Calculated properties

We ran r²SCAN+rVV10 on wurtzite GaN alloyed with Sc at 41.7% of cation sites, where Sc-containing and Sc-free basal cation planes alternate (fully relaxed Ga$_{28}$Sc$_{20}$N$_{48}$ supercell) and found that its crystallographic density is 4.860 g/cm3, its effective polar phonon frequency for E ⊥ c is 531 1/cm and its effective polar phonon frequency (∥ c) is 479 1/cm.
We ran r²SCAN+rVV10 on tetragonal (P42/nmc) Hf$_{0.5}$Zr$_{0.5}$O$_2$ co-doped with 12.5 at.% Ga and 12.5 at.% Ta (cation basis) (zero stress, one Hf$_{12}$Zr$_{12}$Ga$_4$Ta$_4$O$_{64}$ special quasirandom structure (SQS)) (remark: the tetragonal cell is distorted, and is tetragonal only on average) and found that its crystallographic density is 8.283 g/cm3.
When monoclinic Hf$_{0.5}$Zr$_{0.5}$O$_2$ (P21/c) alloyed with Si at 6.25% of the metal sites (epitaxially strained to the (001) plane of the polar phase at 0% biaxial strain, in its own lowest-energy orientation, single Hf$_{15}$Zr$_{15}$Si$_2$O$_{64}$ SQS) is calculated with r²SCAN+rVV10 (remark: the monoclinic phase is strongly distorted), the crystallographic density is 7.843 g/cm3 and the ω$_{eff}$ of the polar phonons is 352 1/cm.
When tetragonal (P42/nmc) ZrO2 with Zn on 3.12% of the cation sites and compensating vacancies on 1.56% of the O sites (clamped to the polar phase's (001) plane at 0% biaxial strain, in its own lowest orientation, one quasi-random Zr31ZnO63 cell) is calculated with r²SCAN+rVV10, the crystallographic density is 5.987 g/cm3 and the ω$_{eff}$ of the polar phonons is 205 1/cm.
We ran r²SCAN+rVV10 on monoclinic (P21/c) Hf0.5Zr0.5O2 with Zn on 6.25% of the cation sites and compensating vacancies on 3.12% of the O sites (stress-free, one quasi-random Hf15Zr15Zn2O62 cell) and found that its crystallographic density is 7.757 g/cm3 and its ω$_{eff}$ of the polar phonons is 345 1/cm.
When monoclinic (P21/c) HfO2 (clamped to the polar phase's (011) plane at 0% biaxial strain, in its own lowest orientation) is calculated with r²SCAN+rVV10, the crystallographic density is 9.800 g/cm3 and the ω$_{eff}$ of the polar phonons is 288 1/cm.
We ran DFT (PBEsol) on Mo randomly substituted for Hf in hafnium(III) nitride (#225) (6% of Hf sites, equivalent to 2.9 per 100 total lattice sites) and found that its volumetric mass density is 13.9 g/cm3 and its ΔV/V$_0$ vs. the defect-free crystal with equal site count (uncertainty ≥ 0.5 percentage points) is -0.6 %.
When chemical (antisite) disorder in IrAl (#221) (long-range order parameter S = 0.91, with 1 fully ordered and 0 fully disordered) is calculated with DFT (PBEsol) (remark: a cell changed shape, which a film might not allow), the volumetric mass density is 13.4 g/cm3 and the ΔV/V$_0$ vs. the defect-free crystal with equal site count (uncertainty ≥ 0.5 percentage points) is 1.3 %.
We ran r²SCAN+rVV10 on t-ZrO$_2$ (space group P42/nmc) with 12.5% Ce placed in adjacent cation planes in turn, the planes perpendicular to b of the polar phase (fully relaxed Zr$_{28}$Ce$_4$O$_{64}$ supercell) and found that its crystallographic density is 6.240 g/cm3 and its ω$_{eff}$ of the polar phonons is 213 1/cm.
When wurtzite AlN with 8.33% Hf on the cation sublattice and 8.33% C on the anion sublattice (zero stress, one Al$_{44}$Hf$_4$C$_4$N$_{44}$ special quasirandom structure (SQS)) is calculated with r²SCAN+rVV10, the crystallographic density is 4.116 g/cm3, the effective polar phonon frequency for E ⊥ c is 657 1/cm and the effective polar phonon frequency (∥ c) is 494 1/cm.
We ran r²SCAN+rVV10 on tetragonal P42/nmc HfO$_2$ with Ce substituting 25% of the cations (zero stress, one Hf$_{24}$Ce$_8$O$_{64}$ special quasirandom structure (SQS)) (remark: the tetragonal cell is distorted, and is tetragonal only on average) and found that its crystallographic density is 9.528 g/cm3.
We ran DFT (PBEsol) on MoSi$_2$ in amorphous form (generated by melt quenching) (remark: a learned potential made the glass) and found that its mass-to-volume ratio m/V is 5.84 g/cm3 and its volume change from the I4/mmm crystal with as many atoms (uncertain by 0.5 points or more) is 8.7 %.
We ran rev-vdW-DF2 on solid Mn(C14H23)2 (C14H23 has SMILES CC(C)c1cc(C(C)C)c(C(C)C)[cH-]1) (P-1 molecular crystal with 1 formula unit in the primitive unit cell) and found that its dens. is 1.210 g/cm3.
We ran r²SCAN+rVV10 on tetragonal (P42/nmc) ZrO$_2$ co-doped with 6.25 at.% Sc and 6.25 at.% Nb (cation basis) (zero stress, one Zr$_{28}$Sc$_2$Nb$_2$O$_{64}$ special quasirandom structure (SQS)) and found that its crystallographic density is 5.978 g/cm3 and its ω$_{eff}$ of the polar phonons is 203 1/cm.
We ran rev-vdW-DF2 on solid Sn(C5H4NSe)2(Me)2 (C5H4NSe has SMILES [Se-]c1ccccn1) (molecular crystal, space group Pna21, 8 formula units per primitive cell) and found that its dens. is 2.099 g/cm3, its shortest lattice parameter is 9.364 angstrom, its lattice constant along the cell axis of intermediate length is 10.943 angstrom and its lattice constant along the longest cell axis is 28.584 angstrom.
We ran DFT (PBEsol) on Ir$_{65}$Si$_{35}$ in amorphous form (generated by melt quenching) (remark: not fully relaxed; a learned potential made the glass) and found that its mass-to-volume ratio m/V is 15.9 g/cm3.